Q: What does PBE0 give for KBrF6 [R-3m]?
A: The formation energy from the elements is -1.4 eV per atom.

Q: What does r2SCAN+U give for MnF2 [P21/c]?
A: The net spin moment is 0.0 μB/atom.